DFT results

When germanium-doped c-BN (F-43m) (Ge on 6.25% of B sites, 5.3×10²¹ Ge atoms per cm³) (periodic dopants in the neutral charge state, lattice vectors of the r2SCAN-relaxed undoped host, spin-orbit effects omitted) is calculated with HSE06 on r²SCAN geometries (remark: this method missed its lab check; the Fermi level is uncertain), the Fermi level position above the VBM is 6.588 eV.

When the Ag interstitial (Ag_i) in ordered Mg0.5Zn0.5O in Pmc2_1, #26 (alloy with an ordered atomic arrangement) is calculated with r²SCAN with HSE06 band edges (remark: a lower state may be missing; less sure for a partly filled d or f shell; an unsure finite-size correction; the host's gap may be too narrow), the (2+/1+) CTL above the VBM is 0.62 eV and the (2+/1+) CTL below the CBM is 3.25 eV.

We ran DFT-PBEsol on HfO2 (polar orthorhombic Pca2₁) doped with Sc on 12.5% of the cation sublattice and charge-balanced by vacancies on 3.12% of O sites (Hf28Sc4O62 SQS (one configuration), (001) film strained biaxially by 0%, collective polarization reversal with role reversal of polar and spacer layers) (remark: not checked against measurements) and found that its ferroelectric switching energy barrier is 56.8 meV per formula unit, its E_reversed − E_initial (dopants fixed in place) is 30.2 meV per formula unit and its ½ΔP on switching, c-axis component is 45.4 μC/cm2.

When the reaction Si-H* + ZrI4 → Si-ZrI3* + HI (ligand exchange on a hydrogen-ended surface) on H:Si(100)-2×1 with both atoms of every dimer singly terminated (periodic cell with a 1.18 nm² cross section) is calculated with HSE06-D3(BJ)//r²SCAN+rVV10 (remark: its k-points omit Γ, so the gap may be too wide), the vacuum-referenced LUMO level of the slab after the step and desorption of any gaseous product is -3.79 eV.

When CoCp(CO)2 adsorbed on Co/Si-terminated CoSi(100) precovered with 14.1 Si per nm² (simulation cell of 1.56 nm² in the surface plane) is calculated with rev-vdW-DF2 (remark: the surface itself rearranges), the nearest-neighbour Co_ads–Si_surf distance is 2.47 Å, the nearest-neighbour C_ads–Si_surf distance is 1.86 Å, the nearest-neighbour O_ads–Si_surf distance is 1.74 Å, the longest intra-adsorbate Co-C bond length is 2.12 Å, the r_max(C–C), adsorbate-internal bonds is 1.44 Å and the longest intra-adsorbate C-O bond length is 1.40 Å.

When the Ni interstitial (Ni_i) in B3 aluminium phosphide (uncharged defects, concentration 1×10^20 cm^-3) is calculated with HSE06 (partly with r²SCAN force constants) + T-matrix and Boltzmann transport (remark: the same calculation in r2SCAN missed its lab check; rough, as an atom is too loosely held to be harmonic), the mean defect-induced phonon scattering rate at 1 THz is 1.6 ns⁻¹, the mean defect-induced phonon scattering rate at 1.5 THz is 35 ns⁻¹, the mean defect-induced phonon scattering rate at 2 THz is 4.3 ns⁻¹, the mean defect-induced phonon scattering rate at 3 THz is 12 ns⁻¹, the mean defect-induced phonon scattering rate at 4 THz is 57 ns⁻¹ and the mean defect-induced phonon scattering rate at 6 THz is 37 ns⁻¹.

When the Si_2Ge≡Ge• dangling bond with added F, near the SiO2/relaxed Si0.75Ge0.25(001) interface (0.9 Å deep in Si0.75Ge0.25, measured from interface 1) is calculated with hybrid DFT (HSE06) (remark: one site in one model; the passivant doesn't stay bonded at the defect; the defect moves or rebonds away from this site; this method missed its lab check), the isotropic hyperfine coupling constant A_iso of the 73Ge nucleus with the most spin density, charge state -1 is -184.9 MHz.

We ran DFT (r2SCAN) on the Re interstitial (Re_i) in iridium dioxide (IrO2) in P4_2/mnm, #136 (remark: not checked against measurements; it pushes an atom of Ir off its site) and found that its Re defect formation energy (reference: elemental bulk Re) is 4.12 eV.